Calculated properties

We ran CCSD(T)//ωB97X-D3(BJ) on the gas-phase dissociation MoCp(NH2)2 → MoCp(NH2) + NH2 (remark: not checked against measurements; a ground state's spin is unsure) and found that its bond dissociation energy at 0 K is 3.14 eV.